tetragonal ZnCu₂GeSe₄ (No. 82) by r2SCAN meta-GGA -> ρ_calc 5.54 g/cm^3, energy relative to the most stable decomposition products 3 meV/atom, energy of cohesion 3.35 eV per atom; vs expt.: ZnCu2GeSe4 (stannite, I-42m): density 5.549 g/cm³ (300 K, X-ray)
cubic La₃CaTe₄ (No. 221) by r²SCAN+rVV10 -> modulus of rigidity (G) 28 GPa, Young's modulus E 73 GPa
MgSnO2F2 (Pca21) by r2SCAN meta-GGA -> bulk modulus B_0 128 GPa
CoSbS (Pbca) by HSE06 hybrid DFT -> lattice thermal conductivity along the most conductive direction at 300 K from the Boltzmann transport equation with HSE06 23.41 W/mK